The (110) surface of Al2S3 (space group I41/amd) (ending in half a plane of Al over Al3S6) was studied in r²SCAN, where its outward displacement of the outermost Al atoms relative to the slab centre equals -1.60 angstrom. SrIr2As2(103) (space group No. 139) (top layer Ir, then As) was studied in r²SCAN, where its outward displacement of the outermost Ir atoms relative to the slab centre equals -0.64 angstrom. Within r²SCAN, Zr2N2Se(10-12) (space group No. 194) (top layer Zr, then N) is found to have an outward displacement of the outermost Zr atoms relative to the slab centre of -0.24 angstrom. Within r²SCAN, BiCuMgS3(10-1) (space group No. 11) (top layer Bi, then S) is found to have an outward displacement of the outermost Bi atoms relative to the slab centre of -0.36 angstrom. Within r2SCAN+rVV10, TlSnPS4(110) (space group No. 33) (top layer Tl, then S) is found to have an outward displacement of the outermost Tl atoms relative to the slab centre of -0.17 angstrom. Within r²SCAN, CaIn(001) (space group No. 139) (top layer a half-occupied layer of Ca, then Ca) is found to have an outward displacement of the outermost Ca atoms relative to the slab centre of -0.27 angstrom. Within r²SCAN, MgAl4O7(100) (space group No. 15) (top layer O, then Al) is found to have an outward displacement of the outermost O atoms relative to the slab centre of -0.20 angstrom. The (10-11) surface of Ba5Sb3 (space group P63/mcm) (ending in half a plane of Ba over Sb, Ba, BaSb, Ba, Sb, 2 Ba and Sb) was studied in r2SCAN+rVV10, where its outward displacement of the outermost Ba atoms relative to the slab centre equals -0.50 angstrom. Ba2Ni5Ge4(100) (space group No. 12) (top layer Ba, then Ni) was studied in r²SCAN, where its outward displacement of the outermost Ba atoms relative to the slab centre equals -0.06 angstrom. Within r²SCAN, the (100) surface of YBO2Se (space group Cmc21) (ending in YBO2Se over YBO2Se) is found to have an outward displacement of the outermost Y atoms relative to the slab centre of -0.13 angstrom, an outward displacement of the outermost B atoms relative to the slab centre of 0.20 angstrom and an outward displacement of the outermost Se atoms relative to the slab centre of 0.00 angstrom. The (101) surface of Sc4In2O (space group I4/mmm) (ending in half a plane of ScO over Sc) was studied in r²SCAN, where its outward displacement of the outermost Sc atoms relative to the slab centre equals -0.01 angstrom and its outward displacement of the outermost O atoms relative to the slab centre equals -0.12 angstrom. Bi2Si2O7(010) (space group No. 12) (top layer Bi, then 2 O) was studied in r²SCAN, where its outward displacement of the outermost Bi atoms relative to the slab centre equals -0.20 angstrom. Within r²SCAN, Rh5B4(10-10) (space group No. 194) (top layer Rh (out of Rh3B4), then 2 B (out of Rh3B4), a half-occupied layer of Rh, Rh3B2 (out of Rh3B4), Rh2B4 (out of Rh3B4) and 4 Rh) is found to have an outward displacement of the outermost Rh atoms relative to the slab centre of -0.15 angstrom. Cs2CuF6(112) (space group No. 139) (top layer 2 F, then Cs2CuF2) was studied in r²SCAN, where its outward displacement of the outermost F atoms relative to the slab centre equals -0.11 angstrom. Within r²SCAN, Y2Sc4Ge3O2(001) (space group No. 139) (top layer Y, then Ge) is found to have an outward displacement of the outermost Y atoms relative to the slab centre of -0.09 angstrom. The (101) surface of BaAg2As2 (space group I4/mmm) (ending in half a plane of Ba over Ag) was studied in r²SCAN, where its outward displacement of the outermost Ba atoms relative to the slab centre equals -0.29 angstrom. Nb4NiP(001) (space group No. 124) (top layer a half-occupied layer of NiP, then 4 Nb) was studied in r²SCAN, where its outward displacement of the outermost Ni atoms relative to the slab centre equals -0.07 angstrom and its outward displacement of the outermost P atoms relative to the slab centre equals -0.13 angstrom. KTi5Se8(20-1) (space group No. 12) (top layer a half-occupied layer of K, then Se) was studied in r²SCAN, where its outward displacement of the outermost K atoms relative to the slab centre equals -0.49 angstrom. The (130) surface of Ti4NiC2 (space group Cmcm) (ending in TiNi over 2 Ti) was studied in r²SCAN, where its outward displacement of the outermost Ti atoms relative to the slab centre equals -0.12 angstrom and its outward displacement of the outermost Ni atoms relative to the slab centre equals -0.17 angstrom. Within r²SCAN, Al2IrO6(110) (space group No. 136) (top layer O (out of 3 O), then 2 O (out of 3 O) and Al4Ir2O6) is found to have an outward displacement of the outermost O atoms relative to the slab centre of 0.00 angstrom. TeSe2(100) (space group No. 12) (top layer Se, then Te) was studied in r2SCAN+rVV10, where its outward displacement of the outermost Se atoms relative to the slab centre equals 0.01 angstrom. Within r²SCAN, NbIrSi(001) (space group No. 62) (top layer Nb, then Si) is found to have an outward displacement of the outermost Nb atoms relative to the slab centre of -0.18 angstrom. Within r²SCAN, RbO3(10-1) (space group No. 14) (top layer O, then Rb) is found to have an outward displacement of the outermost O atoms relative to the slab centre of -0.03 angstrom. Within r²SCAN, ZrGe2O6(11-1) (space group No. 15) (top layer O, then Ge) is found to have an outward displacement of the outermost O atoms relative to the slab centre of -0.13 angstrom.